1. β-Ga₂O₃, iron-for-gallium substitution adjacent to a zinc-for-gallium substitution, charge 0, spin 2, on the Ga site with 4 O at a mean 1.84 Å and the Ga site with 6 O at a mean 2.00 Å, about C1 symmetry, nucleus: Fe with 6 O at 1.75 to 2.13 Å, part of the defect and with the most spin: PBEsol on HSE06 geometries (remark: transition-metal guests' couplings missed their lab check; the orbital term is left out, and may be large) A_iso(⁵⁷Fe) -14.7 MHz, iron-57 axial hyperfine constant (A∥ − A_iso)/2 -4.12 MHz